Calculated properties

According to r²SCAN, an In atom (bonded to 6 O at 2.11 to 2.27 Å) in a-InGaO (In:Ga = 3:1) (quenched sample no. 2, free of defects) (remark: such values missed their lab check, which had only other elements; a learned potential made the glass) has a quadrupole coupling C_Q of ¹¹⁵In of 214 MHz and a field-gradient asymmetry η of 0.39.

According to r2SCAN with semicore states, an In atom (bonded to 5 O at 2.05 to 2.39 Å) in amorphous InGaZnO4 of low density (4.75 g/cm³) (defect-free, quenched sample 7) (remark: such values missed their lab check, which had only other elements; a learned potential made the glass) has a quadrupole coupling C_Q of ¹¹⁵In of -175 MHz.